Compound, Symmetry, Method, Atomic volume [Å^3/atom]
TiTaCSi, R3m, revTPSS, 13.3